crystal  symmetry  system  method  remark  result
single gas-phase pair of neutral Tc and Hf atoms  -  lowest potential curve found, separated-atom asymptote set to zero  scalar-relativistic CCSD(T)  not checked against measurements  pair potential V(r) at r = 0.4 Å 7077.5 eV; pair potential V(r) at r = 0.45 Å 4948.4 eV; pair potential V(r) at r = 0.5 Å 3469.8 eV; pair potential V(r) at r = 0.6 Å 1818.3 eV; pair potential V(r) at r = 0.7 Å 1028.1 eV; pair potential V(r) at r = 0.8 Å 598.4 eV
reaction Rh(CO)(PF<sub>3</sub>)(g) + e⁻ → Rh(CO)⁺(g) + PF<sub>3</sub>(g) + 2e⁻  -  -  r2SCAN-D4//ωB97X-D3(BJ)  not checked against measurements  thermochemical threshold at 0 K 9.78 eV
SiH* on Co(0001)  -  0.85 nm² surface supercell  RPBE//rev-vdW-DF2  not checked against measurements; lies above a mixture of thinner and denser layers in rev-vdW-DF2  E<sub>form</sub> per adsorbate (mean, 4.7 nm⁻², reference states SiH<sub>4</sub>(g), H<sub>2</sub>(g)) -0.70 eV; E<sub>form</sub> per adsorbate (mean, 7.1 nm⁻², reference states SiH<sub>4</sub>(g), H<sub>2</sub>(g)) -0.71 eV; E<sub>form</sub> per adsorbate (mean, 10.6 nm⁻², reference states SiH<sub>4</sub>(g), H<sub>2</sub>(g)) -0.63 eV; E<sub>form</sub> per adsorbate (mean, 16.5 nm⁻², reference states SiH<sub>4</sub>(g), H<sub>2</sub>(g)) -0.06 eV
O vacancy binding two H atoms in amorphous In-Ga-O (In:Ga = 2:1)  -  site-averaged  HSE06 + transition-state theory with r2SCAN prefactors  a learned potential made the glass; not checked against measurements; in r2SCAN it would probably ionise first at most sites  log10 hopping rate [s⁻¹], easiest (lowest-E<sub>a</sub>) H hop among metals, charge 0, 100 °C 0.9; log10 hopping rate [s⁻¹], easiest (lowest-E<sub>a</sub>) H hop among metals, charge 0, 250 °C 4.4; log10 hopping rate [s⁻¹], easiest (lowest-E<sub>a</sub>) H hop among metals, charge 0, 400 °C 6.4
OH-terminated amorphous SiO<sub>2</sub> (4.1 OH nm⁻²)  -  C atom (in C4H11O2Si; bonded to 2 H, C and Si) of the adsorbed product of the step O-Si(nPr)(OMe)2* + H2O → O-Si(nPr)(OH)(OMe)* + MeOH (earlier: Si(nPr)(OMe)3 binds at O-H and loses OMe as MeOH), surface coverage 0.69 nm⁻²  r2SCAN+rVV10  one small patch, and a learned potential made the glass; the surface is metastable, as it has a lower form; the product may have lower forms  length of the shortest carbon–hydrogen bond 1.09 Å; max. C-H bond distance 1.10 Å; r(C-C) 1.54 Å; C-Si bond distance 1.84 Å; height h above the top non-H atom of the adsorbate-free slab 0.8 Å
amorphous InGaZnO_x (In/Ga/Zn molar ratio 1/3/2)  -  Zn atom (bonded to 4 O at 1.88 to 2.05 Å), non-defective cell, melt-quench realization 4  r2SCAN with semicore states  such values missed their lab check; a learned potential made the glass  ⁶⁷Zn NMR quadrupolar coupling parameter C_Q -20.9 MHz
beta-Si<sub>3</sub>N<sub>4</sub>  -  phosphorus-for-silicon substitution next to a phosphorus-for-silicon substitution, charge 0, Cs symmetry, local vibrational mode: the 2nd highest of 4, mostly of atoms other than the defect's P, in a phonon gap  HSE06 at r2SCAN's lattice  its lab check passed, but had no case like this  harmonic frequency ω 843 cm⁻¹
HfZrO<sub>4</sub>  Pc  cobalt-for-hafnium substitution, net spin moment: 4 μB for charge -1, 3 μB for charge -2  DD-r2SCAN  -  (-/2-) defect level above the top of the valence band 2.31 eV; (-/2-) defect level below the bottom of the conduction band 4.02 eV
(0 0 1) Rh<sub>2</sub>Si surface  Pnma  outer planes as cut: Rh/Si/Rh/Rh at depths of 0.0/0.7/0.9/2.0 Å, axes: 5.5 × 3.9 × 7.4 Å  r2SCAN+rVV10//rev-vdW-DF2  not checked against measurements  work function Φ 4.71 eV
amorphous InGaZnO_x (In/Ga/Zn molar ratio 2/2/1)  -  O atom (bonded to 2 In and 1 Ga; 2.91 Å from the defect) at interstitial H (charge -1; as a hydroxyl; nearest metals In at 2.6 Å, In at 2.6 Å, In at 2.8 Å, Zn at 3.1 Å and In at 3.2 Å)  HSE06 on r2SCAN geometries  such values missed their lab check; a learned potential made the glass; metals trap two of the electrons, and in HSE06 such forms are almost never as stable as charge +1; includes a lasting rearrangement of the glass  ¹⁷O NMR quadrupolar coupling parameter C_Q 4.48 MHz
Rh(acac) adsorbed on Al/Rh-terminated RhAl(110)  -  acac: acetylacetonate  rev-vdW-DF2  this method missed its lab check  formation energy referenced to solid Rh and gas-phase CH<sub>4</sub>, H<sub>2</sub>O and H<sub>2</sub> 4.77 eV
the gas-phase dissociative ionization e⁻ + CdMe → Cd + CH3⁺ + 2 e⁻  -  -  PBE0-D3(BJ)//ωB97X-D3(BJ)  not checked against measurements  thermochemical threshold at 0 K 10.45 eV
amorphous InGaZnO4 of low density (4.75 g/cm³)  -  O atom (bonded to 1 In and 2 Ga; 3.40 Å from the defect) at an O vacancy (charge +2; the missing O was bonded to 2 Ga and 1 Zn; nearest metals Ga at 2.5 Å, Ga at 2.9 Å, Zn at 3.0 Å, Ga at 3.6 Å and In at 3.8 Å)  LAK on r2SCAN geometries  such values missed their lab check; a learned potential made the glass  ¹⁷O NMR quadrupolar coupling parameter C_Q 3.89 MHz
gaseous BMe(NHMe)  -  name: methyl(methylamido)boron  ωB97M-V//ωB97X-D3(BJ)  not checked against measurements  adiabatic electron affinity (AEA) 0.08 eV
[Au(C<sub>3</sub>H<sub>4</sub>N<sub>2</sub>)(OH)] species in an aqueous medium  -  linear, singlet, ligand bound by 1 ring N, protonated at ring N; ligand, in any protonation state: pyrazole  B3LYP-D4/C-PCM with 12 explicit outer waters  -  mean length of the bonds between Au and the ligand's endocyclic N 2.021 Å; mean Au–O(hydroxo) distance 2.015 Å; number of solute–outer water hydrogen bonds with the solute as donor 2; count of accepted hydrogen bonds from outer-sphere water 2
Si  Fd-3m  under equibiaxial tensile strain in the (111) plane, relaxed along the normal  DFT-r2SCAN  -  d(Si–Si) of the most stretched bond at a biaxial strain of 0% 2.356 Å; d(Si–Si) of the most stretched bond at a biaxial strain of 0.8% 2.369 Å; d(Si–Si) of the most stretched bond at a biaxial strain of 2% 2.389 Å; d(Si–Si) of the most stretched bond at a biaxial strain of 4% 2.424 Å; d(Si–Si) of the most stretched bond at a biaxial strain of 6% 2.461 Å; d(Si–Si) of the most stretched bond at a biaxial strain of 8% 2.499 Å
gas-phase oxidative addition Pt(CH3)2(cod) + HI → PtH(CH3)2(cod)I  -  cod: 1,5-cyclooctadiene  transition-state theory with Eckart tunneling on PW6B95-D3(BJ)//ωB97X-D3(BJ)  the same calculation in ωB97M-V missed its lab check on rates; may be far slower at low pressure  log10 of the high-pressure-limit rate constant (cm³ molecule⁻¹ s⁻¹) at 100 °C -20.4; log10 of the high-pressure-limit rate constant (cm³ molecule⁻¹ s⁻¹) at 200 °C -19.0; log10 of the high-pressure-limit rate constant (cm³ molecule⁻¹ s⁻¹) at 300 °C -18.2; log10 of the high-pressure-limit rate constant (cm³ molecule⁻¹ s⁻¹) at 400 °C -17.5
the reaction Hacac* → acac* + H* on Sc/Si-terminated ScSi(010) (axes c < a < b)  -  Hacac: acetylacetone (enol), acac: acetylacetonate  r2SCAN+rVV10//rev-vdW-DF2  the same calculation in rev-vdW-DF2 missed its lab check; the program warned about an electronic state  forward barrier E<sub>a</sub>,fwd, referenced to the adsorbed reactant 0.84 eV; TS energy vs. gas-phase reactant -2.08 eV
α-Al2O3  R-3c  Sc migration by the vacancy mechanism, path: the lowest for long-range travel, on Al's site, paired with a vacancy of Al, charge -3  DFT-PBEsol  not checked against measurements  migration barrier E<sub>m</sub> 2.36 eV
gaseous BCl(OH2)  -  name: aquachloroboron  binary-encounter-Bethe (BEB) theory on Hartree-Fock orbitals with an ωB97M-V threshold  not checked against measurements  maximum total electron-impact ionization cross section 7.08 Å²; electron impact energy at maximum σ<sub>ion</sub> 77 eV
the reaction CH3CH2CH2CH2* → CH3CH2CHCH2* + H* on Ru(10-11)  -  -  RPBE//rev-vdW-DF2  -  forward barrier E<sub>a</sub>,fwd, referenced to the adsorbed reactant 0.22 eV
monoclinic ZrO2  P21/c  Cu on Zr's site, charge 0, spin 1/2, about C1 symmetry, nucleus: Cu with 4 O at 1.81 to 1.89 Å, part of the defect, 3.07 Å from the atom with the most spin  r2SCAN on HSE06 geometries  -  net unpaired spin inside the atomic Voronoi polyhedron 0.002 electrons
Ir monomer on Ti(0001)  -  -  r2SCAN+rVV10  this method missed its lab check on metal adatoms  E<sub>b</sub> of the adatom relative to the free atom (negative = bound) -8.038 eV
the aqueous cleavage of the Si-O bond of Si(OH)2(O⁻)-OSiH3 (a cluster model of SiO2 in an alkali) by water (helped by H3PO4)  -  3 further explicit waters, etchant at 1 mol/L, associative path  ωB97M-V/SMD//B3LYP-D4  this method missed its lab check; in ωB97M-V/SMD it lies below a neighboring minimum, so is no barrier from that side  G(TS2) − G(separated reactants) for H transfer at 25 °C -8.6 kJ mol⁻¹; Gibbs energy ΔG of transition state 3 (hydrogen transfer step) with respect to infinitely separated reactants at 25 °C -4.6 kJ mol⁻¹
the aqueous conversion of [Ti(C5H7O2)(OH)(H2O)3]²⁺ (octahedral, singlet, ligand bound by 2 carbonyl O) to [TiO(C5H8O2)(H2O)3]²⁺ (octahedral, singlet, ligand bound by 2 carbonyl O, protonated at C)  -  balanced by liquid water; ligand, in any protonation state: acetylacetonate  ωB97M-V/SMD//B3LYP-D4 with no outer waters  not checked against measurements  standard Gibbs energy difference (products − reactants) at 25 °C 7.2 kJ mol⁻¹
surface reaction cyclo[CH<sub>2</sub>CH<sub>2</sub>CHCHCH](ads) → CpH(ads) + H(ads) on Al/Ir-terminated IrAl(110)  -  -  rev-vdW-DF2  not checked against measurements  ΔE<sub>r</sub> (each adsorbed species calculated separately) -0.64 eV
bare AlN(10-10)  -  band of the umbrella of CH3 bonded to Al and Si (mixed with the umbrella of CH3 bonded to Si; one mode per cell) at the reacting site after the step SiMe3(NMe2) → SiMe3* + NMe2*, 0.9 nm² cell  r2SCAN+rVV10  the product may have lower forms  relative weight of the specified vibration in the band 54 %
face-centered cubic Ag  -  silicon-vacancy complex, in the energetically most favorable arrangement on its migration route  DFT-r2SCAN  a rival form or path lies close; the same calculation in PBEsol missed its lab check  algebraically smallest eigenvalue of P<sub>ij</sub>, the elastic dipole tensor (positive if the crystal expands) -6.0 eV; P<sub>2</sub>, elastic dipole tensor eigenvalue with P<sub>1</sub> ≤ P<sub>2</sub> ≤ P<sub>3</sub> (positive for expansion) -5.1 eV; P<sub>1</sub> (elastic dipole principal values ordered P<sub>1</sub> ≥ P<sub>2</sub> ≥ P<sub>3</sub>, positive for dilatation of the crystal) -4.7 eV
aqueous cleavage of the Hf-O bond of Hf(OH)3-OSi(OH)3 (a cluster model of a silicate of Hf) by acid hydrolysis with H3O⁺  -  reactants plus 3 explicit H2O, etchant conc. 1 M, hydrolysis route  PBE0-D3(BJ)/SMD//B3LYP-D4  this method missed its lab check; includes the metal's uptake of water; the metal may hold too few waters; forms with a further bridge, which can be much lower, were left out  ΔG of the reactant complex vs. separated reactants (25 °C) -51.1 kJ mol⁻¹; Gibbs energy of activation Δ‡G from separated reactants (hafnium–oxygen bond cleavage, T = 25 °C) 6.0 kJ mol⁻¹; product-complex free energy at 25 °C, referenced to the free reactants -29.5 kJ mol⁻¹
InGaZnO<sub>4</sub> (R3m) doped with aluminum to 4.9×10²⁰ atoms/cm³ (4% of the zinc sites)  -  Ga and Zn ordered into separate layers, periodic impurities in the neutral charge state, lattice vectors from r2SCAN before doping, SOC off  LAK on r2SCAN geometries  not checked against measurements  electron–dopant scattering potential (rms matrix element × cell volume) for states 0.50 Å⁻¹ apart and 0.80 eV from the band edge 24 eV Å³
wurtzite Al0.67Sc0.33N with Ga on 50% of the cation sites  -  stress-free, one quasi-random Ga24Sc16Al8N48 cell  r2SCAN+rVV10  the same calculation in HSE06 missed its lab check  theoretical VBM–CBM gap (counting any defect levels) 3.22 eV
H-substituted β-Ga<sub>2</sub>O<sub>3</sub> (C2/m, H on O sites, H/(H+O) = 2.78 at.%, 1.6×10²¹ cm⁻³)  -  periodic neutral impurity centers of C<sub>s</sub> symmetry, first shell of 3 Ga with 1 in tetrahedral coordination, pristine r2SCAN lattice vectors, non-SOC calculation  TASK on r2SCAN geometries  not checked against measurements; another form is close in energy, and other methods may prefer it; the Fermi level is uncertain  ε<sub>F</sub> − ε<sub>c</sub> 0.984 eV